First-principles data

amorphous oxide of In and Ga in the atomic ratio 3:1, O atom (bonded to 2 In and 1 Ga at 1.87 to 2.12 Å) (the higher in coupling of 2 such), defect-free, quenched sample 1 | r²SCAN (remark: such values missed their lab check; a learned potential made the glass) | ¹⁷O QCC (C_Q): 5.58 MHz | asymmetry parameter η of the electric field gradient tensor: 0.16
NH2* + O* -> NH* + OH* step on the Si-terminated tetragonal WSi2(112) slab | harmonic transition-state theory on optB88-vdW//rev-vdW-DF2 (remark: the same calculation in rev-vdW-DF2 missed its lab check on barriers; the surface itself rearranges) | log₁₀(k1/s⁻¹), forward step, per site with θ = 1 for each adsorbed reactant, T = 200 °C: 0.2 | log₁₀(k1/s⁻¹), forward step, per site with θ = 1 for each adsorbed reactant, T = 300 °C: 2.2 | log₁₀(k1/s⁻¹), forward step, per site with θ = 1 for each adsorbed reactant, T = 400 °C: 3.7
formation of [Zn(CH5N)(H2O)5]²⁺ from [Zn(H2O)6]²⁺ and CH5N in aqueous solution with release of H2O, ligand, in any protonation state: methylamine | ωB97M-V/SMD//B3LYP-D4 with 12 explicit outer waters plus a DLPNO-CCSD(T) correction found without them (remark: the same calculation in ωB97M-V/SMD missed its lab check; the method's mean absolute error on like measurements is 2.3 log units) | lg K for complex formation at 25 °C: 4.5
third intermediate in the aqueous cleavage of the Si-N bond of SiH(NH2)2-NHSiH3 (a cluster model of hydrogen-rich nitride or polysilazane) by HF with H3O⁺, 3 further explicit waters, etchant at 1 mol/L, its parts already together, associative path; at this point: adduct | B3LYP-D4/C-PCM | interatomic distance r(Si-N) for the bond to the departing group: 1.987 angstrom
tetragonal (P42/nmc) HfO2 with Mg on 6.25% of the cation sites and compensating vacancies on 3.12% of the O sites, clamped to the polar phase's (001) plane at 0% biaxial strain, in its own lowest orientation, one quasi-random Hf30Mg2O62 cell | r²SCAN+rVV10 (remark: this method missed its lab check; the tetragonal cell is distorted, and is tetragonal only on average) | mean static k value at fixed strain: 31.3 | clamped static out-of-plane κ for a fourfold axis lying in the film plane: 35.8 | lowest eigenvalue of the clamped static dielectric tensor: 19.1 | intermediate principal component of the static permittivity tensor (clamped): 33.8 | maximum principal value of the clamped static dielectric tensor (constant strain): 41.1
an adatom of F on free-standing monolayer InSe | HSE06 | stable charge state at midgap Fermi level: 1 e | maximum stable charge state: 1 e | most negative stable charge state: -1 e
NiSi2-on-NiSi2(111) thermal ALD (Si termination, (TMEDA)NiCl2 first, SiH4 second), doses: 10 Pa for 2 s then 100 Pa for 10 s, with 5 s purges, tmeda: tetramethylethylenediamine | a mean-field microkinetic model on r²SCAN+rVV10//rev-vdW-DF2 (worse than guessing on published processes) (remark: this model missed its lab check; growth from the precursor alone may be false; the model has no sink for the precursor's carbon, so any that stays limits growth; some by-products' volatility is assumed; the precursor may be bound too weakly, as this method favours another spin; saturation is unsure, as dense layers rebuild the surface; self-limited growth; the amount may depend on the film's assumed reach) | net number of Ni atoms deposited per unit area per cycle at 400 °C: 11 atoms/nm² | net number of Si atoms deposited per unit area per cycle at 400 °C: 22 atoms/nm²
cubic In2O3, Y substituting for In, charge +1, spin 1/2, on the In site with 6 O at a mean 2.19 Å, about C2 symmetry, nucleus: In with 5 O at 2.10 to 2.20 Å, 2.53 Å from the atom with the most spin, mean of 2 alike | HSE06 (remark: the isotropic part lacks core polarization) | ¹¹⁵In isotropic hyperfine constant: -140 MHz | ¹¹⁵In dipolar hyperfine coupling T (A∥ = A_iso + 2T): 1.08 MHz
gas-phase dissociation MgCpH → MgCp + H | PBE0-D3(BJ)//ωB97X-D3(BJ) (remark: not checked against measurements) | D_0: 2.85 eV
Rh (#225), substitutional Nb impurity | r²SCAN | point-defect relaxation volume from a 216-site supercell calculation: 3.6 Å³ | nearest defect atom–Rh distance: 2.69 angstrom | QTAIM charge of the Nb defect atom: 1.52 e
intermediate in the aqueous oxidation of the Si-H bond of Si(OSiH3)(SiH3)(OH)-H (a cluster model of silicon with oxygen) by H2O2, 3 further explicit waters, etchant at 1 mol/L, multistep oxidation; at this point: adduct | B3LYP-D4/C-PCM | interatomic distance r(Si-H) for the bond to the departing group: 1.488 angstrom
gaseous WO2Br, name: bromodioxotungsten | ωB97M-V//ωB97X-D3(BJ) | energy change on structural relaxation of the cation after vertical ionization: -0.51 eV | change in anion energy upon geometry optimization from the neutral structure: -0.17 eV
GaN, Ge-vacancy pair (Ge_Ga–Vac_Ga), charge +1, spin 3/2, about C1 symmetry, nucleus: Ga with 4 N at 1.92 to 1.97 Å, 4.77 Å from the atom with the most spin | r²SCAN on HSE06 geometries (remark: the ground state is unsure; the isotropic part lacks core polarization; in a test radical the isotropic part was over 25% off the all-electron value) | Fermi contact term for ⁶⁹Ga: -35.0 MHz | ⁶⁹Ga anisotropic hyperfine parameter b (A∥ = a + 2b): 0.35 MHz
A15 Nb3In, r2SCAN structure | LAK (remark: the lattice has imaginary phonons at 295 K in one or more functionals) | ρ₀λ product (constant mean free path approximation): 8.84 ×10⁻¹⁶ Ω m²
reaction Al(CH3CH(CH2)CH3)2* + ScCp2Cl* → Al(CH3CH(CH2)CH3)2Cl* + ScCp2* on Al/Sc-terminated Al3Sc(111) | harmonic transition-state theory on optB88-vdW//rev-vdW-DF2 (remark: the same calculation in rev-vdW-DF2 missed its lab check on barriers) | log₁₀(k1/s⁻¹), forward step, per site with θ = 1 for each adsorbed reactant, T = 200 °C: 7.7 | log₁₀(k1/s⁻¹), forward step, per site with θ = 1 for each adsorbed reactant, T = 300 °C: 8.6 | log₁₀(k1/s⁻¹), forward step, per site with θ = 1 for each adsorbed reactant, T = 400 °C: 9.2 | log10 of the reverse reaction rate per site in s⁻¹ at unit coverages and 300 °C: 10.4
the gas-phase ion-pair formation e⁻ + W(OMe)3 → W(OMe)2⁺ + OCH3⁻ + e⁻ | ωB97M-V//ωB97X-D3(BJ) (remark: not checked against measurements) | 0 K thermochemical threshold energy: 8.77 eV